{"formula": "magnesium scandium vanadium oxide (Mg2ScVO6)", "sg": "Cc", "xc": "r²SCAN+rVV10", "remark": "doubtful: it includes the strain energy of another functional's geometry", "formation enthalpy [eV/atom]": -3.00}
{"formula": "lithium scandium sulfide (LiScS2)", "sg": "R-3m", "xc": "PBEsol", "formation enthalpy [eV/atom]": -1.85}
{"formula": "Nb4CN3", "sg": "P-3m1", "xc": "PET-MAD-S 1.6 (machine-learned potential)", "formation enthalpy [eV/atom]": -1.18}
{"formula": "CaMgAsI", "sg": "Pmm2", "xc": "MACE-MPA-0 (machine-learned potential)", "formation enthalpy [eV/atom]": -0.95}
{"formula": "ZrNbSiN", "sg": "R3m", "xc": "r2SCAN", "formation enthalpy [eV/atom]": -0.90}
{"formula": "hafnium carbide (Hf3C2)", "sg": "P6_3/mmc", "xc": "vdW-DF-C09", "remark": "doubtful: it includes the strain energy of another functional's geometry", "formation enthalpy [eV/atom]": -0.83}
{"formula": "Ag2IBr", "sg": "P4/nmm", "xc": "PET-MAD-S 1.6 (machine-learned potential)", "formation enthalpy [eV/atom]": -0.46}
{"formula": "yttrium indium gallium oxide (Y2InGaO6)", "sg": "P-6m2", "xc": "PBEsol", "formation enthalpy [eV/atom]": -2.71}
{"formula": "tin platinum sulfide (SnPtS4)", "sg": "C2/m", "xc": "optB88-vdW", "formation enthalpy [eV/atom]": -0.55}
{"formula": "PtCoGeSi", "sg": "Pmn2_1", "xc": "MACE-MPA-0 (machine-learned potential)", "formation enthalpy [eV/atom]": -0.47}
{"formula": "ScBiAl2O6", "sg": "R32", "xc": "PBE", "remark": "doubtful: it includes the strain energy of another functional's geometry", "formation enthalpy [eV/atom]": -2.60}
{"formula": "MgCdGe2O6", "sg": "R3", "xc": "PBEsol", "remark": "doubtful: it includes the strain energy of another functional's geometry", "formation enthalpy [eV/atom]": -1.85}
{"formula": "Zr4S5Se3", "sg": "Cm", "xc": "r2SCAN", "remark": "doubtful: it includes the strain energy of another functional's geometry", "formation enthalpy [eV/atom]": -1.70}
{"formula": "gold tin antimonide (Au4SnSb)", "sg": "R3", "xc": "r2SCAN", "formation enthalpy [eV/atom]": 0.05}
{"formula": "tungsten titanium ruthenium oxide (W2TiRuO8)", "sg": "P2/m", "xc": "PBE", "formation enthalpy [eV/atom]": -1.99}
{"formula": "Cu3GeO4", "sg": "C2/m", "xc": "rev-vdW-DF2", "formation enthalpy [eV/atom]": -0.72}
{"formula": "nickel tin silicide (Ni4SnSi3)", "sg": "R3", "xc": "MACE-MPA-0 (machine-learned potential)", "formation enthalpy [eV/atom]": -0.27}
{"formula": "SnGeSe2", "sg": "P4/mmm", "xc": "PBE", "formation enthalpy [eV/atom]": -0.30}
{"formula": "Ba2HfTiO6", "sg": "Fm-3m", "xc": "PBEsol", "formation enthalpy [eV/atom]": -3.35}
{"formula": "Hg4Se3Te", "sg": "P3m1", "xc": "PBE", "remark": "doubtful: it includes the strain energy of another functional's geometry", "formation enthalpy [eV/atom]": -0.15}
{"formula": "TiTaNiAl9", "sg": "Fmm2", "xc": "PBEsol", "remark": "doubtful: it includes the strain energy of another functional's geometry", "formation enthalpy [eV/atom]": -0.25}
{"formula": "RuPtNi2 intermetallic", "sg": "R-3m", "xc": "PBE", "remark": "doubtful: it includes the strain energy of another functional's geometry", "formation enthalpy [eV/atom]": 0.06}
{"formula": "CsB2C6", "sg": "Amm2", "xc": "PW91", "remark": "doubtful: it includes the strain energy of another functional's geometry", "formation enthalpy [eV/atom]": -0.11}
{"formula": "Al4Ga3As7", "sg": "R3m", "case": "R3m order with 14% unlike pairs", "xc": "PET-OMat-S (machine-learned potential)", "formation enthalpy [eV/atom]": -0.42}